Q: What does PBEsol give for CsVAs2 in Fd-3m?
A: The ν (Hill average) is 0.484.

Q: What does PBEsol give for magnesium boronitride in P4/mmm, no. 123 (pressure: 10 GPa)?
A: The ν (Hill average) is 0.384.

Q: What does rVV10 give for TlPN2 in Fd-3m?
A: The ν (Hill average) is 0.259, the isotropic aggregate V$_{P}$ is 6.154 km s⁻¹, the polycrystalline shear wave velocity is 3.510 km s⁻¹ and the θ$_{D}$ from the mean sound velocity is 487.6 K.

Task: estimate the PBEsol result for Ti$_{3}$Sn in Pm$\bar{3}$n, no. 223.
Answer: ν (Hill average) 0.362, isotropic aggregate V$_{P}$ 5.271 km s⁻¹, polycrystalline shear wave velocity 2.448 km s⁻¹ and θ$_{D}$ from the mean sound velocity 317.1 K